a 5-atom Rh cluster on α-cristobalite SiO2(101) with 4.9 NH2 per nm², lowest form found, unreacted with the surface; DFT-PBEsol (remark: the same calculation in r2SCAN+rVV10 missed its lab check; rests on an intact structure that is metastable against reacting with the surface; the surface is metastable, as it has a lower form); energy to split into adsorbed clusters of 3 and 2 atoms 1.79 eV